Calculated properties

With r²SCAN ΔSCF on r²SCAN+rVV10 geometries, we obtain for a surface Zn atom (bonded to 3 O, and to C of the adsorbate; 1.6 Å below the adsorbate-free surface's top heavy atom) beside intact adsorbed GaMe3 on bare a-InGaZnO4 surface (coverage 0.86 per nm²) (remark: its lab check passed, but had no case like this; one small patch, and a learned potential made the glass; its calibration, in a metal, may not carry over; at best metastable, as a reacted form is lower) a core-level Zn 2p3/2 binding energy (from the vacuum level of the adsorbate-free surface, calibrated to one measured line) of 1027.46 eV.
Calculations on a surface Zn atom (bonded to 4 O; 1.3 Å below the adsorbate-free surface's top heavy atom; one of 4 alike) beside reacted InMe3 (split into C2H6In (on O) and CH3 (on Zn)) on hydroxyl-covered wurtzite-type ZnO(0001) bearing 5.6 bridge-bonded OH groups per square nanometer (coverage 0.92 per nm²) with HSE06 ΔSCF on r²SCAN+rVV10 geometries (remark: its lab check passed, but had no case like this; the slab has an unscreened polarization field; the slab's own field lowers the top's lines by roughly 0.2 eV against the substrate's; its calibration, in a metal, may not carry over; other products may be lower) yield a core-level Zn 2p3/2 binding energy (from the vacuum level of the adsorbate-free surface, calibrated to one measured line) of 1024.56 eV.